According to r2SCAN+U, MnMo₂O₈ (manganese molybdenum oxide) (P1̄, triclinic) has a net magnetization of 0.00 μB per atom.
According to DFT (r2SCAN), CaMg₂Ir₄Ge₂ (calcium magnesium iridium germanide) (I4/mmm, tetragonal) has a mass density of 11.08 g/cm³, a cohesive energy of 5.17 eV/atom and a total density of states (TDOS) at EF of 0.41 per eV per atom.
At the r2SCAN+rVV10 level, KYSe2 (R-3m) shows a mass density of 4.16 g/cm³, a formation energy with respect to competing phases of -205 meV per atom and a cohesive energy of 4.73 eV/atom.
According to r2SCAN+rVV10, Ba5In3 (I4/mcm) has a net magnetization of 0.09 μB per atom.
At the DFT (r2SCAN) level, CsBaPaZrO₆ (F4̄3m, cubic) shows a mass density of 7.08 g/cm³, a formation energy with respect to competing phases of 50 meV per atom and a cohesive energy of 6.58 eV/atom.
At the hybrid DFT (HSE06) level, Ca2Lu2O5 (R-3m) shows a calculated minimum direct band gap of 5.71 eV.
At the r2SCAN+rVV10 level, WCl3 (Pm-3m) shows a mass density of 4.30 g/cm³ and a cohesive energy of 3.74 eV/atom. Experimentally, WCl3 (R-3) has a cohesive energy of 4.08 eV per atom (heats of formation).
At the DFT (r2SCAN) level, NpCoB₄ (neptunium cobalt boride) (P4/mmm, tetragonal) shows a formation energy with respect to competing phases of -32 meV per atom and a total density of states (TDOS) at EF of 0.26 per eV per atom.
According to DFT (r2SCAN), LuPd2Al (P63/mmc) has a volume of 18.0 Å^3/atom.
At the DFT (PBE) level, the Li-Y-Ag compound Li₂Y₂Ag (P4/nmm, tetragonal) shows a largest site-resolved magnetic moment of 0.09 μB, a saturation magnetisation μ_0M_s of 0.02 T, an absolute value of the spin polarization at EF of 13 % and an energy gain of the FM state over the most stable alternative spin configuration of 2 meV per magnetic atom.
According to DFT (PBE), CrMnFe2 (P-3m1) (no spin) has a mass density of 8.48 g/cm³, a cohesive energy of 4.33 eV/atom and a total density of states (TDOS) at EF of 1.10 per eV per atom.
According to r2SCAN+U, LiVF₃ (lithium vanadium fluoride) (R3̄, rhombohedral) has a largest site-resolved magnetic moment of 2.24 μB, a saturation magnetisation μ_0M_s of 0.00 T and an energy gain of the FM state over the most stable alternative spin configuration of -89 meV per magnetic atom.
At the DFT (r2SCAN) level, Sb2O3 (P41212) shows a net magnetization of 0.00 μB per atom.
At the DFT (r2SCAN) level, KCoCl₄ (potassium cobalt chloride) (C2/c, monoclinic) shows a net magnetization of 0.00 μB per atom.
At the DFT (r2SCAN) level, YFe₂N₂ (yttrium iron nitride) (P3̄m1, trigonal) shows a volume of 11.9 Å^3/atom.
According to DFT (r2SCAN), Rb₂Gd₄Cu₄S₉ (rubidium gadolinium copper sulfide) (C2/m, monoclinic) has a formation energy per atom of -1.62 eV/atom.